Simulation summary

4Hc-TaSe<sub>2</sub>, substitutional chlorine on the selenium site (site 2 of 4), 1 in 24 by PBE+D3(BJ) -> lattice constant a 3.417 Å, unit cell dimension c 25.00 Å, ⟨d⟩ from the doped site to its 3 NNs 2.545 Å, lattice volume change on a per-atom basis 0.271 %
Hf<sub>4</sub>C<sub>3</sub>N in Pm-3m, #221, substitutional oxygen on the carbon site, 1 in 12 by PBE -> lattice constant a 4.615 Å, ⟨d⟩ from the doped site to its 6 NNs 2.376 Å, lattice volume change on a per-atom basis -0.248 %